formula; space group; case; functional; result
SbSeO; I4/mmm, #139; -; hybrid DFT (HSE06); wavenumber of the lowest-lying optical phonon at the Brillouin zone centre (negative if imaginary) -122.4 cm-1
InGeO3; P-31m, #162; -; rVV10; "wavenumber of the lowest-lying optical phonon at the Brillouin zone centre (negative if imaginary) 71.85 cm-1; average κL at room temperature 17.05 W m⁻¹ K⁻¹; basal-plane (⊥ c) lattice thermal conductivity at room temperature 18.93 W m⁻¹ K⁻¹; isotopically pure lattice thermal conductivity κ_pure at room temperature, averaged over x, y and z 17.19 W m⁻¹ K⁻¹"
B20 CoSi; P213; +2.4% uniaxial strain along [110]; DFT (r2SCAN); wavenumber of the lowest-lying optical phonon at the Brillouin zone centre (negative if imaginary) 195.4 cm-1
InGa5P6; Pmm2, #25; -; GFN1-xTB (tight binding); wavenumber of the lowest-lying optical phonon at the Brillouin zone centre (negative if imaginary) 56.38 cm-1
Cd5HgS4Se2; P-3m1, #164; -; DFT (r2SCAN); wavenumber of the lowest-lying optical phonon at the Brillouin zone centre (negative if imaginary) -126.0 cm-1
TlGa3Al2As6; P3m1; on the lattice of TlGa3Al2P6; DFT (r2SCAN); wavenumber of the lowest-lying optical phonon at the Brillouin zone centre (negative if imaginary) 19.69 cm-1
CdGe3C2; P3m1; at 5 GPa; DFT (PBEsol); wavenumber of the lowest-lying optical phonon at the Brillouin zone centre (negative if imaginary) 57.56 cm-1
Hf3PbO8; Immm, #71; -3% biaxial strain parallel to (001), zero out-of-plane strain; DFT (PBEsol); "wavenumber of the lowest-lying optical phonon at the Brillouin zone centre (negative if imaginary) -43.73 cm-1; mean high-frequency relative permittivity 5.106; mean long-wavelength refractive index 2.260"
Li2HgBr4; I-42m; -; DFT (r2SCAN); "wavenumber of the lowest-lying optical phonon at the Brillouin zone centre (negative if imaginary) 44.57 cm-1; mean high-frequency relative permittivity 3.296; mean long-wavelength refractive index 1.815; birefringence n∥ − n⊥ relative to the optic axis 0.020"
Be2Cd2Se3Te; Pm, #6; -; DFT (r2SCAN); wavenumber of the lowest-lying optical phonon at the Brillouin zone centre (negative if imaginary) 22.76 cm-1
NiB; Cmcm; +6.75% shear strain between [100] and [010]; HSEsol; wavenumber of the lowest-lying optical phonon at the Brillouin zone centre (negative if imaginary) 207.2 cm-1
Ti3W3Al2C4; P-3m1; -; DFT (PBEsol); wavenumber of the lowest-lying optical phonon at the Brillouin zone centre (negative if imaginary) 64.52 cm-1
CaCdVO4; Cm; -; DFT (PBEsol); wavenumber of the lowest-lying optical phonon at the Brillouin zone centre (negative if imaginary) -93.63 cm-1
ε-Cu3Sn; Pmmn; -3.6% biaxial strain in the (010) plane, other dimensions held; MACE-MPA-0 (machine-learned potential); wavenumber of the lowest-lying optical phonon at the Brillouin zone centre (negative if imaginary) 104.2 cm-1
LaAg2Al2; I4/mmm, #139; -; hybrid DFT (HSE06); wavenumber of the lowest-lying optical phonon at the Brillouin zone centre (negative if imaginary) 60.04 cm-1
Fe3SnAl2; P4/mmm, #123; -; DFT (PBEsol); wavenumber of the lowest-lying optical phonon at the Brillouin zone centre (negative if imaginary) 136.9 cm-1
Ni2Ge; P63/mmc, #194; (11-20)-plane biaxial strain: -0.5%; PET-OMat-S (machine-learned potential); wavenumber of the lowest-lying optical phonon at the Brillouin zone centre (negative if imaginary) 88.83 cm-1
LaSc3S4; Pm-3m, #221; -; DFT (r2SCAN); wavenumber of the lowest-lying optical phonon at the Brillouin zone centre (negative if imaginary) 95.32 cm-1
HfZrNiS4; Cm; -1% biaxial strain in the (001) plane; DFT (r2SCAN); wavenumber of the lowest-lying optical phonon at the Brillouin zone centre (negative if imaginary) 94.56 cm-1
Ba2MgTe2F2; P-4m2, #115; -; PBEsol+D3; wavenumber of the lowest-lying optical phonon at the Brillouin zone centre (negative if imaginary) 57.49 cm-1
LuIrSi3; I4mm, #107; -; SevenNet-0 (machine-learned potential); wavenumber of the lowest-lying optical phonon at the Brillouin zone centre (negative if imaginary) 60.21 cm-1
ordered Sr0.5Ca0.5N2; C2, #5; +2% strain applied along the [010] axis; hybrid DFT (HSE06); wavenumber of the lowest-lying optical phonon at the Brillouin zone centre (negative if imaginary) 128.6 cm-1
Ga2Al2As3Sb; Cmm2, #35; +3% strain along [010], no Poisson relaxation; DFT (r2SCAN); wavenumber of the lowest-lying optical phonon at the Brillouin zone centre (negative if imaginary) 75.66 cm-1
Ca2Pt3Si; R-3m, #166; -; PET-MAD-S 1.6 (machine-learned potential); wavenumber of the lowest-lying optical phonon at the Brillouin zone centre (negative if imaginary) 75.64 cm-1
In6GaAs3Sb4; Cm, #8; at 1 gigapascals; DFT (PBEsol); wavenumber of the lowest-lying optical phonon at the Brillouin zone centre (negative if imaginary) 30.60 cm-1
CaCu2Zn2B; P4/mmm, #123; -; DFT (PBEsol); wavenumber of the lowest-lying optical phonon at the Brillouin zone centre (negative if imaginary) -95.46 cm-1
Pd5Ge; C2/m, #12; -; PET-OMat-S (machine-learned potential); wavenumber of the lowest-lying optical phonon at the Brillouin zone centre (negative if imaginary) 67.84 cm-1
Zr6MoSn; Pm-3, #200; -; DFT (PBEsol); wavenumber of the lowest-lying optical phonon at the Brillouin zone centre (negative if imaginary) -50.25 cm-1
Sc2HfO5; C2/c, #15; -; DFT (r2SCAN); "wavenumber of the lowest-lying optical phonon at the Brillouin zone centre (negative if imaginary) 111.0 cm-1; mean high-frequency relative permittivity 4.259; mean long-wavelength refractive index 2.064"
Ra2CdSeO6; Fm-3m, #225; in the unit cell of Ra2ZnSeO6; DFT (r2SCAN); wavenumber of the lowest-lying optical phonon at the Brillouin zone centre (negative if imaginary) 110.2 cm-1
Ta4ZrNbW2Co4; Amm2, #38; (001)-plane biaxial strain: +1.5%; DFT (r2SCAN); wavenumber of the lowest-lying optical phonon at the Brillouin zone centre (negative if imaginary) 75.39 cm-1
Bi2CrAlO6; R3, #146; -; DFT (PBEsol); wavenumber of the lowest-lying optical phonon at the Brillouin zone centre (negative if imaginary) 83.29 cm-1